Computed values

GaCl3 adsorbed on bare Cu(111), coverage 1.14 per nm², reacted: split into GaCl (on Cu) and 2 × Cl (on Cu), 2 Ga-Cl bonds opened / vdW-DF2 / d$_{min}$(Ga_ads-Cu_surf): 2.55 Å